DFT results

Br5 Na2 Tl3 (space group C2/m) by r²SCAN+rVV10 -> hole mass (along b) 0.67 m_e, hole mass (at 9° from c) 1.4 m_e, hole mass (at 9° from the normal to the bc plane) 2.7 m_e
O1 S2 Sn1 Y1 (space group P4/nmm) by r²SCAN+rVV10 -> formation energy -2.0 eV/atom
Ba3 Bi2 (space group P-3m1) by r²SCAN+rVV10 -> field gradient Vzz (Bi) -0.44 ×10²¹ V/m², field gradient's asymmetry (Bi) 0.00, quadrupole coupling size (Bi) 4.48 MHz, highest NQR line (Bi) 0.747 MHz
HfFe8Al3 (space group P3m1) by r2SCAN -> formation energy -0.1 eV/atom
Sr2IrIn (space group Amm2) by r2SCAN -> resistivity times mean free path along worst axis 48.4 ×10⁻¹⁶ Ω m²
Al1 Se4 Y5 (space group I4/m) by r2SCAN -> states at the Fermi level 0.31 per eV per atom
YFeRu (space group Imma) by r2SCAN -> width of hyperbolic range 0.00 eV, mean interband ε2 from 800 to 2500 nm 44
La2Fe2O7 (space group Fd-3m) by r²SCAN+U -> reflectance (450 nm) 29 %, reflectance (550 nm) 19 %, reflectance (633 nm) 15 %, reflectance (650 nm) 14 %